{"formula": "bare α-quartz SiO2(0001), dangling bonds closed as Si–O–Si bridges", "case": "etch step (*O)2SiF2 + HF(g) → (*O)SiF3 + *OH (HF breaking the Si-O back bond; once the site has reacted with 2 HF), supercell cross-section 1.44 nm²", "xc": "transition-state theory on rev-vdW-DF2//r²SCAN+rVV10", "remark": "r2SCAN+rVV10 missed its lab check on barriers", "log10(r/s⁻¹) for barrier crossing per vacant site from the gas at 1 Torr and 25 °C": -7.2, "log10(r/s⁻¹) for barrier crossing per vacant site from the gas at 1 Torr and 250 °C": -3.4, "log10(r/s⁻¹) for barrier crossing per vacant site from the gas at 1 Torr and 600 °C": -1.3, "log10 of the elementary-step rate constant in s⁻¹ from the adsorbed state at T = 25 °C": -1.3, "log10 of the elementary-step rate constant in s⁻¹ from the adsorbed state at T = 250 °C": 3.8}
{"formula": "Ge(111), with one H on each top Ge atom", "case": "etch step (*Ge)SiHCl2 + HF(g) → *GeH + SiHCl2F(g) (HF breaking the last Si-Ge back bond), 1.25 nm² cell", "xc": "transition-state theory on RPBE//r²SCAN+rVV10", "remark": "r2SCAN+rVV10 missed its lab check on barriers", "log10(r/s⁻¹) for barrier crossing per vacant site from the gas at 1 Torr and 25 °C": -21.7, "log10(r/s⁻¹) for barrier crossing per vacant site from the gas at 1 Torr and 250 °C": -11.2, "log10(r/s⁻¹) for barrier crossing per vacant site from the gas at 1 Torr and 600 °C": -5.5}